Calculated properties

## Sc<sub>5</sub>Co<sub>2</sub>Ag in Fmmm, substitutional Pd on the Ag site, 1/4 substitution
HSE06 results
substitution energy: -1.53 eV

## CuHg<sub>2</sub>GaSe<sub>4</sub> in I-42m, substitutional Cd on the Hg site, 1/8 substitution
LDA results
remark: doubtful: it includes the strain energy of another functional's geometry
substitution energy: -0.64 eV

## Ti<sub>5</sub>Al<sub>2</sub>N<sub>3</sub> in R-3m, substitutional Hf on the Ti site (site 2 of 3), 1/20 substitution
r2SCAN results
substitution energy: 0.47 eV

## Ti3Co2Au3 in P-62m, Cu substituting for Au, 1 in 9
PBEsol results
substitution energy: 0.53 eV

## CaPtGeSi<sub>2</sub> in I4mm, substitutional Pb on the Ge site, 1/9 substitution
HSE06 results
substitution energy: 1.22 eV

## B11 TiAg, substitutional Sn on the Ag site, 1/16 substitution
HSE06 results
substitution energy: -0.25 eV

## Cu3AsSe4 in I-42m, Ru substituting for Cu (site 2 of 2), 1 in 12
PBEsol results
substitution energy: 0.88 eV

## L12 TiIr<sub>3</sub>, substitutional Pt on the Ti site, 1/8 substitution
r2SCAN+rVV10 results
substitution energy: 3.81 eV

## Ti<sub>5</sub>Te<sub>4</sub> in I4/m, substitutional Hf on the Ti site (7-fold site), 1/15 substitution
MACE-MPA-0 (machine-learned potential) results
substitution energy: 0.13 eV

## Y<sub>4</sub>AlS<sub>3</sub> in Cmmm, substitutional Cd on the Al site, 1/4 substitution
HSE06 results
substitution energy: 0.55 eV

## Ca3Pd4Sn2 in C2/m, Si substituting for Sn, 1 in 8
r2SCAN results
substitution energy: 0.09 eV

## Sr<sub>2</sub>MgIn<sub>3</sub>Al<sub>4</sub> in P-4m2, substitutional Ga on the Al site (site 1 of 3), 1/16 substitution
rVV10 results
remark: doubtful: it includes the strain energy of another functional's geometry
substitution energy: -0.19 eV

## Sc4AgZn2In in R-3m, Al substituting for Zn, 1 in 8
LDA results
remark: doubtful: it includes the strain energy of another functional's geometry
substitution energy: -0.20 eV

## Ru<sub>3</sub>PtAl<sub>4</sub> in Pmmm, substitutional Zn on the Al site (next to 6 Al and 8 Ru), 1/16 substitution
HSE06 results
substitution energy: 2.09 eV

## Pb3CdSSe3 in P1, Cu substituting for Cd, 1 in 4
HSE06 results
remark: doubtful: it includes the strain energy of another functional's geometry
substitution energy: 1.61 eV

## ScAlGe in I4/mmm, Pb substituting for Ge, 1 in 10
PBEsol results
substitution energy: 1.35 eV